Computed values

Task: estimate the HSE result for the (0 1 0) face of Y2Se3 in C2/c, no. 15 (6.0 Å thick film).
Answer: theoretical band-gap energy 2.97 eV

Task: estimate the BLYP result for neutral interstitial C in Ta2YN4 in Cmcm, no. 63 (relative to the pure elements, supercell of 42 atoms) (remark: doubtful: it includes the strain energy of another functional's geometry).
Answer: defect formation energy 3.41 eV